DFT results

Crystal & Symmetry & Case & Method & Remark & Result \\
\hline
2H-BaNiO3 & P63/mmc & Cl substitutional on O, optimal growth conditions for forming the defect & r²SCAN with HSE06 band edges & further charges may be stable & defect formation energy at the valence band maximum (q = +1) 0.31 eV; defect formation energy at the valence band maximum (q = 0) 2.27 eV \\
La3AgO6 & P2/m & Eu substitutional on La, 2n site at (0.39, 0.5, 0.23) & DD-RSH-CAM & - & (0/+) donor level above the valence band 0.65 eV; (0/+) donor level below the conduction band 2.78 eV; (4-/0) transition level above the valence band 2.57 eV; (4-/0) transition level below the conduction band 0.86 eV \\
CuHg2AlS4 & I-4 & (110) face, terminated by half a plane of CuHg, with S beneath, from the bulk band edges & r2SCAN & - & VBM depth below vacuum 6.2 eV \\
Sr3In5 & Cmcm & neutral In vacancy, site 4c at 0 0.84 0.25, In-rich & r2SCAN & - & defect formation energy without geometry optimisation 1.60 eV \\
Ca2HfZrO6 & P21/c & Zr vacancy defect & r²SCAN with HSE06 band edges & - & (0/+) donor level above the valence band 1.49 eV; (0/+) donor level below the conduction band 4.36 eV; (3-/0) transition level above the valence band 1.74 eV; (3-/0) transition level below the conduction band 4.12 eV; (4-/3-) transition level above the valence band 1.88 eV; (4-/3-) transition level below the conduction band 3.98 eV \\
CaLaSn & I4/mmm & (001) face, La-terminated, with Sn beneath & r2SCAN & - & surface relaxation Δz of the outer La atoms (relative to the slab center, outward positive) -0.10 Å \\
stannite Cu2CdSiTe4 & I-42m & Si on Cu's site & r²SCAN+rVV10 with HSE06 band edges & - & spectral width of the emission at T = 300 K (h⁺ capture, initial q = 0) 0.21 eV \\
AgCu2PSe4 & I-42m & Cu self-interstitial & HSE06 & - & (0/+) donor level above the valence band 1.24 eV; (0/+) donor level below the conduction band 0.01 eV \\
Ca6SnO8 & Fm-3m & Cl substitutional on O, 24e site at (0.22, 0, 0), most favorable growth conditions for the defect & r²SCAN with HSE06 band edges & further charges may be stable & defect formation energy at the valence band maximum (q = +1) -1.77 eV; defect formation energy at the valence band maximum (q = 0) 2.10 eV; defect formation energy at the valence band maximum (q = -1) 5.83 eV \\
Ba3Mo2O7 & I4/mmm & (001) surface, ending in O over Ba, from the bulk band edges & r²SCAN+U & - & electron affinity χ 1.2 eV \\
KPdPS4 & P42/mnm & (102) face, terminated by half a plane of P, with S beneath, from the bulk band edges & r²SCAN+rVV10 & - & VBM depth below vacuum 5.5 eV \\
FeSb2 & Pnnm & (110) surface, ending in Sb over Sb and 2 Fe & r2SCAN & - & tensile surface stress τ averaged over in-plane directions 1.6 N/m \\
TiSn2O4 & P42/mbc & Al substitutional on Ti & r²SCAN with HSE06 band edges & further charges may be stable & number of unpaired electrons in the 0 charge state 1; number of unpaired electrons in the -1 charge state 0.00 \\
GaAlSb2 & R3m & V on Ga's site & r²SCAN+rVV10 with HSE06 band edges & - & spectral width of the emission at T = 300 K (h⁺ capture, initial q = -1) 0.18 eV \\
rock-salt PbSe & Fm-3m & Pb_Se–Se_Pb double antisite, charge: 0 & r²SCAN+rVV10 & - & antisite pair formation energy (nearby sites) 3.96 eV \\
C6H4CsNO3 & P21/c & Cl on O's site, site 4e at 0.14 0.49 0.16, in equilibrium with the phases into which the crystal would decompose & r²SCAN+rVV10 with HSE06 band edges & further charges may be stable & defect formation energy with EF halfway between the VBM and CBM 2.80 eV \\